Simulation summary

We ran HSE06 ΔSCF on r2SCAN+rVV10 geometries on a surface O atom (bonded to H and 2 Zr, and to Hf of the adsorbate; 0.2 Å above the adsorbate-free surface's top heavy atom) beside the adsorbed product of the step O-HfCl3* + H2O → O-HfCl2(OH)* + HCl (earlier: HfCl4 binds at O-H and loses Cl as HCl) on ZrO2(001) (monoclinic, hydroxylated, bridging OH at 7.5 nm⁻²) (coverage 0.93 per nm²) (remark: its lab check passed, but had no case like this; the product may have lower forms) and found that its O 1s core ionization energy (relative to the vacuum level of the surface with no adsorbate, calibrated using one experimental peak) is 537.13 eV and its O 1s binding energy shift relative to the substrate peak is 2.09 eV.

When interstitial O near the interface of SiO2 on Si0.75Ge0.25(001) strained to Si (1.9 Å into the amorphous SiO2 from interface 1, bonded to 1 Ge + 2 Si at charge +1, bonded to 2 Si at charge -2) is calculated with HISS (remark: one site in one model; not converged with the cell's size; the same calculation in HSE06 missed its lab check), the effective correlation energy U for defect charge q = -1 is -0.90 eV.

When a rhodium-for-gallium substitution in wurtzite gallium nitride in P6_3mc (charge 0, spin 1, about C3v symmetry, nucleus: Rh with 4 N at 1.99 to 2.07 Å, part of the defect and with the most spin) is calculated with HSE06, the local spin population from Voronoi analysis is 1.290 electrons, the net s-electron spin within the atom's projector augmented-wave sphere is 0.002 electrons, the p-projected spin magnetization within the atom's PAW sphere is 0.051 electrons, the d-orbital spin population in the atom's PAW sphere is 1.131 electrons and the f component of the site's PAW-sphere spin magnetisation is 0.001 electrons.

We ran LAK ΔSCF on r2SCAN geometries on a Ga atom (with a share of the trapped electrons; neighbours O at 1.88 and 1.92 Å; H at 1.65 Å; nearest metal Ga at 2.52 Å; 1.15 Å from the defect) at an O vacancy holding one H (charge -1; as H on metal; the missing O was bonded to 2 Ga and 1 Zn; nearest metals Ga at 1.2 Å, Ga at 1.7 Å, Zn at 2.7 Å, Ga at 3.5 Å and Zn at 3.6 Å) in amorphous oxide of Ga and Zn in the atomic ratio 1:1 (remark: not checked against measurements; a learned potential made the glass; metals trap two of the electrons; without the cell's charged background, about 0.2 eV higher per unit of positive charge) and found that its ΔEB(Ga 2p) with respect to the pristine-film Ga average is -0.30 eV.

We ran PBE0-D3(BJ)//ωB97X-D3(BJ) on gaseous Fe(acac) (name: (acetylacetonato)iron) (remark: a ground state's spin is unsure) and found that its adiabatic electron affinity (AEA) is 0.49 eV.

When (Ca, Hf) co-doped layered hexagonal GaN with 16.7% Ca and 16.7% Hf on the cation sites, layers held flat (clamped to the wurtzite phase's (0001) plane at 0% biaxial strain, one quasi-random Ga32Ca8Hf8N48 cell) is calculated with HSE06 on r2SCAN+rVV10 geometries (remark: not checked against measurements), the relative energy (wurtzite film = 0) is 343.4 meV per formula unit.

We ran HSE06 on r2SCAN+rVV10 geometries on zinc blende Zn0.67Mg0.33O with Hf on 4.17% of the cation sites and compensating vacancies on 4.17% of the cation sites (stress-free, one quasi-random Zn28Mg16Hf2O48 cell) (remark: not checked against measurements) and found that its VBM relative to wurtzite, aligned at the anions is 0.26 eV and its shift of the conduction band minimum from its wurtzite-phase value, referenced to the anions is -0.16 eV.

We ran r²SCAN on a Ga atom (bonded to 5 O; 2.55 Å from the defect) at interstitial H (charge -1; as H on metal; nearest metals Ga at 1.5 Å, Ga at 2.5 Å, Ga at 3.0 Å, Ga at 3.1 Å and Ga at 3.3 Å) in amorphous In-Ga oxide (In:Ga = 1:2) (remark: not checked against measurements; a learned potential made the glass; usually not the lowest form at this charge; without the cell's charged background, about 0.2 eV higher per unit of positive charge; with the core hole its sign may differ) and found that its initial-state Ga 1s core-level shift (CLS) from the mean Ga binding energy in the defect-free film is -0.11 eV and its initial-state Ga 1s core-level binding energy shift relative to the same atom in the defect-free structure is -0.20 eV.

When an O atom (bonded to 1 Ga and 3 Zn; 2.58 Å from the defect) at an O vacancy holding two H (charge +2; as one H on metal and a hydroxyl; the missing O was bonded to 1 Ga and 3 Zn; nearest metals Ga at 1.8 Å, Zn at 1.9 Å, Zn at 2.5 Å, Ga at 3.2 Å and Zn at 3.2 Å) in amorphous oxide of Ga and Zn in the atomic ratio 1:5 is calculated with r²SCAN (remark: not checked against measurements; a learned potential made the glass; without the cell's charged background, about 0.2 eV higher per unit of positive charge; with the core hole its sign may differ), the initial-state O 1s core-level shift (CLS) from the mean O binding energy in the defect-free film is 0.87 eV and the initial-state O 1s core-level binding energy shift relative to the same atom in the defect-free structure is 0.69 eV.

When a Cl atom (in BCl2; bonded to B) of reacted BCl3 (split into BCl2 (on C and Si) and Cl (on Si)) on non-passivated (11-20) surface of 4H-SiC (coverage 0.93 per nm²) is calculated with r2SCAN ΔSCF on r2SCAN+rVV10 geometries (remark: its lab check passed, but had no case like this; other products may be lower; less sure, as electrons probably drifted into a level that the hole pulls down), the Cl 2p3/2 core ionization energy (relative to the vacuum level of the surface with no adsorbate, calibrated using one experimental peak) is 205.65 eV.

We ran LAK on r2SCAN geometries on a Zn atom (bonded to 4 O; 2.59 Å from the defect) at interstitial H (charge +1; as a hydroxyl; nearest metals Zn at 2.3 Å, Zn at 2.4 Å, Zn at 2.6 Å, Zn at 2.6 Å and Zn at 2.6 Å) in amorphous oxide of In and Zn in the atomic ratio 1:2 (remark: such values missed their lab check; a learned potential made the glass) and found that its ⁶⁷Zn NMR quadrupolar coupling parameter C_Q is 25.4 MHz.

When an N atom (in C10H31N5Ta; bonded to H, 2 C and Ta) of reacted Ta(NMe2)5 (turned into C10H31N5Ta (with H from the slab, on O)) on amorphous SiO2 bearing 4.1 OH groups per square nanometer (coverage 0.69 per nm²) is calculated with PBEsol ΔSCF on r2SCAN+rVV10 geometries (remark: not checked against measurements; one small patch, and a learned potential made the glass; the surface is metastable, as it has a lower form; other products may be lower), the nitrogen 1s core-level binding-energy shift relative to N bonded to 2 C and Ta in gaseous Ta[N(CH3)2]5, mean of 5 atoms of this kind is 1.88 eV.